DFT results

## a-InGaZnO4 obtained at a quenching rate of 270 K ps⁻¹, In atom (neighbours O at 1.98, 2.06, 2.10 and 2.12 Å; nearest metal Ga at 2.95 Å; 2.35 Å from the defect) at an O vacancy (charge +2; the missing O was bonded to 1 In, 1 Ga and 1 Zn; nearest metals Zn at 2.0 Å, In at 2.3 Å, Ga at 2.5 Å, Zn at 3.1 Å and In at 3.3 Å)
LAK on r2SCAN geometries results
remark: such values missed their lab check, which had only other elements; a learned potential made the glass
C_Q(¹¹⁵In): -399 MHz
quadrupole asymmetry parameter η: 0.47

## gas-phase dissociative ionization e⁻ + LaCl2(NHMe) → LaCl(NHMe)⁺ + Cl + 2 e⁻
PBE0-D3(BJ)//ωB97X-D3(BJ) results
remark: not checked against measurements
thermodynamic threshold (T = 0 K): 10.60 eV

## wurtzite Al0.75Sc0.25N alloyed with B at 2.08% of the cation sites, fully relaxed, single Al35Sc12BN48 SQS, single domain
HSE06 results
remark: not checked against measurements
C11: 336 GPa
C12: 151 GPa
C13: 132 GPa
C33: 246 GPa
C44: 110 GPa

## (001) SnF4 surface, ligand transfer F* + TiCl4 → Cl* + TiFCl3, which hands Cl to a top Sn atom (originally bonded to 6 F), 1.65 nm² surface cell
HSE06-D3(BJ)//r2SCAN+rVV10 results
remark: r2SCAN+rVV10 missed its lab check on barriers
activation barrier relative to the adsorbed state: 0.36 eV
transition-state energy relative to the separated reactants: -0.04 eV
reverse activation energy from the adsorbed products: 1.04 eV
overall activation energy with desorption included, taken as the largest climb from any state to a later one: 0.51 eV

## CsCl-type PdMg (Pm-3m, no. 221), structure optimized with r2SCAN
PBEsol + Boltzmann transport with a constant mean free path results
remark: not checked against measurements; the lattice has imaginary phonons at 295 K in one or more functionals
transverse orbital magnetoresistance ratio averaged over three axes for field times mean free path of 100 T nm: 1.8 %
transverse orbital magnetoresistance ratio averaged over three axes for field times mean free path of 1000 T nm: 30 %
longitudinal orbital magnetoresistance Δρ/ρ at Bℓ = 100 T nm, averaged over three axes: 0.15 %
longitudinal orbital magnetoresistance Δρ/ρ at Bℓ = 1000 T nm, averaged over three axes: 1.7 %

## amorphous In-Zn oxide (In:Zn = 1:1), O atom (bonded to 3 In and 1 Zn at 1.98 to 2.17 Å), defect-free, quenched sample 3
HSE06 on r2SCAN geometries results
remark: such values missed their lab check; a learned potential made the glass
oxygen-17 quadrupolar coupling C_Q: 2.09 MHz

## product complex of the gas-phase protolysis CoCp2 + HCl → CoCpCl + CpH, multiplicity = 2
PW6B95-D3(BJ)//ωB97X-D3(BJ) results
remark: not checked against measurements
enthalpy change from the free reactants at 298 K: -17.0 kJ/mol

## bare copper(111), inhibitor layer of benzoic acid (bound by PhCOOH → C7H5O2* + ½ H2), 1.48 nm² supercell
RPBE//r2SCAN+rVV10 results
remark: r2SCAN+rVV10 missed its lab check on layers' densities and losses
full-layer coverage, until sites run out or further molecules gain over 0.6 eV less than the first: 4.0 molecules per nm²

## dissociation step *CHCHO → *HCO + *CH on the (110) facet of W
rev-vdW-DF2 results
C···C distance in the TS, breaking bond: 1.95 Å
magnitude of the imaginary vibrational wavenumber at the saddle point, slab kept rigid: 400 cm^-1
net charge on the adsorbate at the saddle point (Bader partitioning): -1.69 e
change in forward activation energy on including zero-point energy: -0.05 eV

## Si(100) 2×1 with both atoms of every dimer bearing one Cl, etch step (*Si)2SiCl2 → the surface without it + SiCl2(g) (SiCl2 leaving; once the site has reacted with 1 HCl), 1.18 nm² surface cell
rev-vdW-DF2//r2SCAN+rVV10 results
remark: r2SCAN+rVV10 missed its lab check on desorption; includes the strain of a crowded layer
ΔE_rxn including desorption of the products: 2.36 eV
reaction energy of the product desorption step: 0.53 eV

## gas-phase oxidative addition of CH4 to RhCl(PF3)2 to form RhH(CH3)Cl(PF3)2
ωB97X-D3(BJ) results
net atomic charge of Rh in the product from Hirshfeld population analysis: 0.24 e

## wurtzite GaN (P63mc), interstitial Mo
r2SCAN results
remark: the spin is unsure; a lower state may be missing
unpaired electron count at charge +4: 0.0
unpaired electron count at charge +3: 3
unpaired electron count at charge +2: 2
unpaired electron count at charge +1: 1
m_loc(Mo), q = +3, PAW-sphere projection: 2.17 Bohr magnetons
m_loc(Mo), q = +2, PAW-sphere projection: 1.50 Bohr magnetons

## the gas-phase ion-pair formation e⁻ + V(NH2)3 → V(NH2)2⁺ + NH2⁻ + e⁻
ωB97M-V//ωB97X-D3(BJ) results
remark: not checked against measurements
thermodynamic threshold (T = 0 K): 9.69 eV

## dissociation of adsorbed Al(C2H5)3 into adsorbed Al(C2H5)2 and C2H5 on Al-terminated θ-CuAl2(001) with 2.2 preadsorbed acetylacetonate ligands per nm², 1.83 nm² cell, acac: acetylacetonate
harmonic transition-state theory on optB88-vdW//rev-vdW-DF2 results
remark: the same calculation in rev-vdW-DF2 missed its lab check on clean surfaces' barriers; the layer has a lower arrangement that the search missed; the surface itself rearranges; the layer rearranges into a higher form than its reference, and a lower one may exist; only an estimate, as no saddle converged; may be too fast, as any rise to the separated fragments isn't counted
log10 of the reactive uptake coefficient at 300 °C, excluding site blocking by the layer: -2.8

## the gas-phase reaction AsH2(OH) → AsH2 + OH
a collision-limit estimate on PBE0-D3(BJ) results
remark: not checked against measurements
log10(k∞,max/s⁻¹) at 200 °C: -16.9
log10(k∞,max/s⁻¹) at 300 °C: -10.9
log10(k∞,max/s⁻¹) at 400 °C: -6.7

## SnAu (P6_3/mmc, no. 194), glide on (0001) with slip vector 1/3[11-20], cut between adjacent atomic planes with a spacing of 1.40 Å
RPBE on r2SCAN geometries results
remark: not checked against measurements
unstable stacking fault energy γ_usf with relaxation only normal to the slip plane: 434 mJ/m²

## amorphous In-Ga-Zn oxide (In:Ga:Zn = 10:1:1), O atom (bonded to 3 In and 1 Zn; 3.99 Å from the defect) at an O vacancy holding two H (charge +2; as one H on metal and a hydroxyl; the missing O was bonded to 3 In and 1 Zn; nearest metals In at 1.9 Å, In at 2.3 Å, Zn at 2.6 Å, In at 2.8 Å and In at 3.4 Å)
r2SCAN results
remark: such values missed their lab check; a learned potential made the glass
oxygen-17 quadrupolar coupling C_Q: -1.18 MHz
quadrupole asymmetry parameter η: 0.58

## gaseous Ga(vinyl), name: vinylgallium
PBE0-D3(BJ)//ωB97X-D3(BJ) results
remark: not checked against measurements; more diffuse functions might bind the anion more; the ion is at best metastable
adiabatic electron affinity (AEA): 0.16 eV
vertical detachment energy of the anion: 0.17 eV

## the aqueous equilibrium [CoF5(H2O)]²⁻ + F⁻ ⇌ [CoF6]³⁻ + H2O
ωB97M-V/SMD//B3LYP-D4 with 12 explicit outer waters results
remark: this method missed its lab check; the method's mean absolute error on like measurements is 1.8 log units; a species may have a lower form
log₁₀ K_bind (25 °C): -3.1
standard reaction free energy ΔG° at 25 °C: 17.9 kJ/mol

## fluorite-type cobalt disilicide, diffusion of silicon-site arsenic via silicon vacancies, path: the lowest for long-range travel
r2SCAN results
remark: not checked against measurements
diffusion barrier: 2.03 eV

## gaseous ZnMe(OSiH3), name: methyl(siloxo)zinc
ωB97M-V//ωB97X-D3(BJ) results
ΔE for cation relaxation from the neutral equilibrium structure: -0.46 eV

## ZrCp(NMe2)3 adsorbed on bare Ru(0001), coverage 0.99 per nm², intact
r2SCAN+rVV10 results
remark: this method missed its lab check
adsorption energy (negative if bound): -3.74 eV

## α-cristobalite SiO2(101) with a single-silanol density of 4.9 nm⁻², band of the O-H stretch of hydrogen-bonded OH bonded to Hf and Si (one mode per cell) at the reacting site before the step O-HfCl3* + H2S → O-HfCl2(SH)* + HCl (earlier: HfCl4 binds at O-H and loses Cl as HCl), cell area 1.6 nm²
PBEsol results
mean length of the bonds involved in the stretch: 0.998 Å

## gas-phase ligand-exchange reaction PtF6 + AlH3 → PtHF5 + AlH2F
ωB97X-D3(BJ) results
remark: a species has a lower, rearranged form
d(Pt–H) of the new bond in the first product: 1.54 Å
BO_Mayer(Pt–H) of the new bond in product 1: 0.87
q_Hirshfeld(Pt) in product 1: 0.90 e